gas-phase dissociative ionization e⁻ + InCl2(NMe3) → InCl(NMe3) + Cl⁺ + 2 e⁻ by ωB97M-V//ωB97X-D3(BJ) (remark: not checked against measurements) => thermochemical onset at 0 K 15.42 eV
gas-phase electron-impact dissociative ionization ClF4 + e⁻ → F⁺ + ClF3 + 2e⁻ by B2GP-PLYP-D3(BJ)//ωB97X-D3(BJ) (remark: not checked against measurements) => thermochemical onset at 0 K 17.83 eV
gas-phase dissociative ionization e⁻ + HfCl3(Me-amd) → HfCl2(Me-amd) + Cl⁺ + 2 e⁻, Me-amd: N,N'-dimethylacetamidinato by B2GP-PLYP-D3(BJ)//ωB97X-D3(BJ) (remark: not checked against measurements) => thermochemical onset at 0 K 18.17 eV
gas-phase dissociative electron attachment e⁻ + PGMEA → CH3OCH2C(CH3)OC(O)CH3⁻ (as loosely held pieces) + H, parent molecule: 1-methoxy-2-propyl acetate by r²SCAN-D4//ωB97X-D3(BJ) (remark: not checked against measurements) => thermochemical onset at 0 K 2.72 eV
the gas-phase dissociative ionization e⁻ + LuS → Lu⁺ + S + 2 e⁻ by ωB97M-V//ωB97X-D3(BJ) (remark: not checked against measurements) => thermochemical onset at 0 K 10.26 eV
gas-phase dipolar dissociation e⁻ + RuCl2(CO)4 → RuCl2(CO)3⁻ + CO⁺ + e⁻ by r²SCAN-D4//ωB97X-D3(BJ) (remark: not checked against measurements) => thermochemical onset at 0 K 12.13 eV
gas-phase dissociative electron attachment e⁻ + Hf(SiMe3)(OMe)3 → Hf(SiMe3)(OMe)2 + OCH3⁻ by ωB97M-V//ωB97X-D3(BJ) (remark: not checked against measurements) => thermochemical onset at 0 K 4.01 eV
gas-phase ion-pair formation e⁻ + TiMeCl3 → TiCl3⁻ + CH3⁺ + e⁻ by ωB97M-V//ωB97X-D3(BJ) (remark: not checked against measurements; unsure, as CCSD(T) disagrees) => thermochemical onset at 0 K 9.67 eV
fragmentation of gaseous NbO(OH) into NbO and OH⁻ upon electron capture by CCSD(T)//ωB97X-D3(BJ) (remark: not checked against measurements; some of this molecule's thresholds have a large triples correction) => thermochemical onset at 0 K 2.89 eV
gas-phase ion-pair formation e⁻ + MoO2Cl2(py) → MoO2Cl(py)⁺ + Cl⁻ + e⁻, py: pyridine by B2GP-PLYP-D3(BJ)//ωB97X-D3(BJ) (remark: not checked against measurements) => thermochemical onset at 0 K 6.62 eV
fragmentation of gaseous CuF(NH2) into CuF and NH2⁻ upon electron capture by ωB97M-V//ωB97X-D3(BJ) (remark: not checked against measurements; the double hybrid and the other functionals disagree) => thermochemical onset at 0 K 1.91 eV
gas-phase electron-impact dissociative ionization MoO(NH2)2 + e⁻ → O⁺ + Mo(NH2)2 + 2e⁻ by CCSD(T)//ωB97X-D3(BJ) (remark: not checked against measurements; a large triples correction; a ground state's spin is unsure) => thermochemical onset at 0 K 20.23 eV
the gas-phase dissociative electron attachment e⁻ + AcOtBu → CH3C(O)OC(CH3)2⁻ + CH3, parent molecule: tert-butyl acetate by B2GP-PLYP-D3(BJ)//ωB97X-D3(BJ) (remark: not checked against measurements) => thermochemical onset at 0 K 3.18 eV
electron-impact dissociative attachment of ReOCl3 gas forming ReOCl2 and Cl⁻ by ωB97M-V//ωB97X-D3(BJ) (remark: not checked against measurements) => thermochemical onset at 0 K -0.56 eV
gas-phase dissociative ionization e⁻ + AlMe2(NEt2) → AlMe2⁺ + NEt2 + 2 e⁻ by B2GP-PLYP-D3(BJ)//ωB97X-D3(BJ) (remark: not checked against measurements) => thermochemical onset at 0 K 10.15 eV
the gas-phase ion-pair formation e⁻ + CuCl(SMe2) → Cu(SMe2)⁺ + Cl⁻ + e⁻ by CCSD(T)//ωB97X-D3(BJ) (remark: not checked against measurements) => thermochemical onset at 0 K 7.17 eV
the gas-phase ion-pair formation e⁻ + SiH2(SH) → SiH2⁺ + SH⁻ + e⁻ by ωB97M-V//ωB97X-D3(BJ) (remark: not checked against measurements) => thermochemical onset at 0 K 9.53 eV
gas-phase electron-impact dissociative ionization SF3 + e⁻ → F⁺ + SF2 + 2e⁻ by CCSD(T)//ωB97X-D3(BJ) (remark: not checked against measurements) => thermochemical onset at 0 K 19.66 eV
gas-phase dissociative ionization e⁻ + Hdmae → (CH3)2NCH2CH2 + OH⁺ + 2 e⁻, parent molecule: 2-dimethylaminoethanol by ωB97M-V//ωB97X-D3(BJ) => thermochemical onset at 0 K 17.05 eV
dissociative (e,2e) ionization of gas-phase Rh(OH) to OH⁺ and neutral Rh by r²SCAN-D4//ωB97X-D3(BJ) (remark: not checked against measurements; a ground state's spin is unsure; an atom's spin-orbit lowering may be too small) => thermochemical onset at 0 K 16.05 eV
gas-phase ion-pair formation e⁻ + LaHEt2 → LaHEt⁺ + C2H5⁻ + e⁻ by CCSD(T)//ωB97X-D3(BJ) (remark: not checked against measurements) => thermochemical onset at 0 K 7.98 eV
gas-phase dissociative electron attachment e⁻ + Mg(OH)(OiPr) → Mg(OiPr)⁻ + OH by ωB97M-V//ωB97X-D3(BJ) (remark: not checked against measurements) => thermochemical onset at 0 K 3.37 eV
gas-phase dissociative electron attachment e⁻ + AlMe2(vinyl) → AlMe2 + C2H3⁻ by B2GP-PLYP-D3(BJ)//ωB97X-D3(BJ) (remark: not checked against measurements) => thermochemical onset at 0 K 3.30 eV
gas-phase ion-pair dissociation e⁻ + AlH(NH2) → Al(NH2)⁺ + H⁻ + e⁻ by CCSD(T)//ωB97X-D3(BJ) (remark: not checked against measurements) => thermochemical onset at 0 K 9.50 eV